the 180° domain wall on (010) in polar orthorhombic (Pca21) ZrO2, with the tetragonal pattern reversed and the polar layers shifted by half a cell, at -1% biaxial strain across the polar axis by DFT (PBEsol) (remark: not checked against measurements; the cell's two walls differ) => wall energy 190.9 mJ/m², barrier for the whole wall to move one step (with oxygen staying in its cation tetrahedron) 325.3 mJ/m²
Si (space group #227), zinc interstitial at the Lomer edge dislocation, Burgers vector 1/2⟨110⟩, line along ⟨110⟩, glide plane (001), core structure: 5/7 ring, one defect per 15.4 Å of line by dielectric-dependent r²SCAN hybrid on r²SCAN geometries (remark: the same calculation in r2SCAN missed its lab check; the crystal between the cell's cores is strongly sheared) => binding energy to the dislocation (positive if they attract, Fermi level at mid-gap, charge 0 at the core and +1 in the bulk) 1.27 eV
amorphous SiO2 with 4.1 OH per nm², reaction [C5H9O2]* + MoO2Cl2 → Cl* + [C5H9O2]MoO2Cl at a full inhibitor layer of pivalic acid (bound by tBuCOOH + OH* → C5H9O2* + H2O; 2.8 per nm²), less one molecule per cell,, 1.45 nm² cell, gas at 10 Pa by transition-state theory on r²SCAN+rVV10 (remark: not checked against measurements; one patch of a glass that a learned potential made; the slab has a lower form; with estimated vibrations) => log10 of the prefactor of the reaction from the adsorbed state in s⁻¹ (400 °C) 13.2, log10 of the rate constant of the reaction from the adsorbed state in s⁻¹ (400 °C) 0.5
tetragonal SrTiO3 (space group #140), Cu replacing Ti (Cu_Ti), charge -2, spin 1/2, about C1 symmetry, nucleus: O with 1 Ti at 1.82 Å, 1 Cu at 2.06 Å and 4 Sr at 2.56 to 2.91 Å, 2.06 Å from the atom with the most spin by HSE06 hybrid DFT (remark: some of the distortion may be the host's own) => principal ¹⁷O hyperfine value (smallest in size) -16.8 MHz, principal ¹⁷O hyperfine value (middle in size) -16.9 MHz, principal ¹⁷O hyperfine value (largest in size) -32.0 MHz, core-polarization part of the isotropic ¹⁷O hyperfine coupling 3.52 MHz
asymmetric 46.4° grain boundary (12 -11 5)/(16 -3 -5) (Σ29) in bcc Mo by r2SCAN meta-GGA (remark: not checked against measurements) => grain boundary energy 2.19 J/m²
gas-phase reaction Zn(NEt2)2 → ZnH(NEt2) + EtN=CHMe by ωB97M-V//PBE0-D3(BJ) (remark: not checked against measurements) => activation enthalpy at 298 K (one step) 177.5 kJ/mol, Gibbs energy of activation at 298 K and 1 bar (one step) 177 kJ/mol, Gibbs energy of activation at 500 K and 1 bar (one step) 176 kJ/mol, Gibbs energy of activation at 700 K and 1 bar (one step) 174 kJ/mol
bixbyite In2O3 (space group #206), diffusion of interstitial S, path: the lowest for long-range travel, charge +2 by r2SCAN meta-GGA (remark: a rival form or path lies close; not checked against measurements) => migration volume (positive if pressure raises the barrier) -0.4 Å³, slope of the migration barrier with tensile biaxial strain in the (001) plane (minimum over orientations) -64 meV/%, slope of the migration barrier with tensile biaxial strain in the (001) plane (maximum over orientations) 141 meV/%, slope of the migration barrier with tensile strain under uniaxial stress along [110] (minimum over orientations) -107 meV/%, slope of the migration barrier with tensile strain under uniaxial stress along [110] (maximum over orientations) 89 meV/%
CoCp(CO)2 adsorbed on bare TiN(100), non-dissociative adsorption, θ = 0.86 nm⁻² by r²SCAN+rVV10 (remark: partly dissociated, with a bond stretched by over 18%) => deformation energy of the surface 0.87 eV, deformation energy of the adsorbate 3.97 eV, interaction energy of the deformed adsorbate and surface -6.64 eV, nonlocal dispersion term of the adsorption energy -0.72 eV
ZnF2(ads) on Ru(0001) by optB88-vdW//rev-vdW-DF2 (remark: the same calculation in rev-vdW-DF2 missed its lab check on binding energies) => harmonic free energy of adsorption at 10 Pa (200 °C) -0.73 eV, harmonic free energy of adsorption at 10 Pa (300 °C) -0.50 eV, harmonic free energy of adsorption at 10 Pa (400 °C) -0.27 eV
AlSb (space group #216), Zn interstitial (Zn_i) by G0W0@r²SCAN + r²SCAN+rVV10 relaxation energies (remark: a lower state may be missing; spin-orbit coupling matters here, and is left out; not converged with the cell's size; not checked against measurements) => transition level above valence band (+1/0) 0.70 eV
parallel bilayer of H-WTe2 on H-MoTe2 in AbA CaC stacking, sites labeled bottom to top, uppercase for anions and lowercase for cations, strained to the same lattice parameter by optB86b-vdW (remark: not checked against measurements; sensitive to the choice of valence shells) => energy relative to AbA BcB stacking -2.43 meV per unit cell, interlayer spacing between the facing atomic planes 3.449 Å
the reaction CH3CH* → CH2CH* + H* on Co(0001) by RPBE//rev-vdW-DF2 => activation barrier from the adsorbed reactant 0.60 eV
the gas-phase reaction TaCl4(NMe2) → TaCl4 + NMe2 by ωB97M(2)//PBE0-D3(BJ) (remark: not checked against measurements) => bond dissociation enthalpy at 298 K 320.0 kJ/mol
coincidence interface of Cu(111) with O-terminated α-Al2O3(0001), near-coincidence 13:4 cell, rotated through 13.9°, Al2O3 layer under -4.2% and -4.2% in-plane strain by r2SCAN meta-GGA (remark: an idealized interface; the partner is strained, as a thick film wouldn't be) => shortest Cu-Al distance across the interface 2.83 Å, shortest Cu-O distance across the interface 1.97 Å
Σ59 (7-13)[11-2] symmetric tilt grain boundary in rock-salt TiC by RPBE (remark: not checked against measurements) => grain boundary energy 2.102 J/m²
dissociation of adsorbed cyclo[C(CH3)(SiCl3)CHCHCHCH] into adsorbed MeCp and SiCl3 on the Si-terminated (011) surface of PtSi (lattice parameters b < a < c) by rev-vdW-DF2 (remark: not checked against measurements) => reaction energy (each species adsorbed separately) -0.60 eV
Ge substituting for one Ni atom at a depth of 0.3 Å in Ni/Si-terminated NiSi(111), unit cell with b < a < c by RPBE on rescaled rev-vdW-DF2 geometries (remark: the same calculation in rev-vdW-DF2 missed its lab check on pure metals) => substitution energy (Ge taken from solid Ge, Ni returned to ferromagnetic solid Ni) 1.08 eV, segregation energy (from the like site 4.0 Å deep, negative if this site is favored) -1.79 eV
TaSi2 (space group #180), Cl replacing Si (Cl_Si) by r2SCAN meta-GGA => relaxation volume (243-site supercell) 3.8 Å³, distance from the defect atom to the nearest Ta atom 2.58 Å, displacement of the Cl defect atom from the center of its site 0.11 Å, Bader charge of the Cl defect atom -0.79 e
gas-phase reaction MoOCl4 + cyclo[CH2SiH2CH2SiH2] → MoO(CH2SiH2CH2SiH2Cl)Cl3, second reactant: a molecular model of a carbosilane ring of two Si; surface modeled: a low-k organosilicate by ωB97M-V//ωB97X-D3(BJ) (remark: not checked against measurements) => reaction enthalpy at 298 K -116.0 kJ/mol, Gibbs energy of reaction at 100 °C and 1 bar -56.6 kJ/mol, Gibbs energy of reaction at 200 °C and 1 bar -39.4 kJ/mol, Gibbs energy of reaction at 300 °C and 1 bar -22.2 kJ/mol, Gibbs energy of reaction at 400 °C and 1 bar -4.9 kJ/mol
SiCl3OC(CH3)(CHC(CH3)(O))* → acac* + SiCl3* on the Si-terminated CoSi2(111) surface, acac: acetylacetonate by rev-vdW-DF2 (remark: DFT didn't follow the whole path) => O-Si distance in the transition state (breaking bond) 1.79 Å, magnitude of the transition state's imaginary frequency (rigid slab) 27 cm-1, net Bader charge on the adsorbate in the transition state -1.61 e, zero-point correction to the forward barrier -0.05 eV
anatase TiO2 with 2 Al for Ti and 1 O vacancy in 12 formula units, lowest arrangement found, stress-free, space group C2/m, the ideal anatase cell's axes a ≤ b by DFT-LDA (remark: not checked against measurements) => lattice constant a 3.634 Å, lattice constant b 3.775 Å, lattice constant c 9.622 Å, volume per formula unit 32.97 Å³, largest deviation of a cell angle from 90° 2.2 degrees
third intermediate in the aqueous cleavage of the Si-O bond of Si(OH)2F-OSiH3 (a cluster model of SiO2) by water, 3 further explicit waters, in pure water, associative path; at this point: adduct by B3LYP-D4/C-PCM => Si-O distance (bond to the leaving group) 1.879 Å
amorphous InGaZnO4 of low density (5.24 g/cm³), In atom (bonded to 5 O; 3.14 Å from the defect) at interstitial H (charge +1; as a hydroxyl; nearest metals In at 2.6 Å, In at 2.6 Å, In at 2.9 Å, Ga at 3.1 Å and In at 3.1 Å) by HSE06 on r²SCAN geometries (remark: such values missed their lab check, which had only other elements; a learned potential made the glass) => quadrupole coupling C_Q of ¹¹⁵In 233 MHz
La- and Ta-codoped o-HfO2 (Pca2₁), La at 6.25% and Ta at 6.25% of the cation sublattice, (001) film, -2% epitaxial strain, one Hf28La2Ta2O64 SQS supercell by r²SCAN+rVV10 => effective coordination number of O 3.3, mean bond length of O 2.115 Å